Calculated properties

Hf7Rh6 (R-3m); DFT-r2SCAN; lattice parameter a: 5.424 angstrom; c lattice constant: 26.88 angstrom; calculated density: 13.58 g/cc; mean nearest-neighbor separation: 2.711 angstrom